second transition state in the aqueous oxidation of the Si-Sb bond of SiF3-SbH2 (a cluster model of antimony-doped silicon) by H2O2, 3 further explicit waters, etchant at 1 mol/L, multistep oxidation; at this point: Sb-O forms, Si-Sb breaks, O-O breaks and H transfer | ωB97M-V/SMD//B3LYP-D4 | Wiberg index of the scissile Si–Sb bond to the leaving group 0.70 | q$_{IAO}$(central Si) 1.73 e | leaving-antimony IAO charge 0.16 e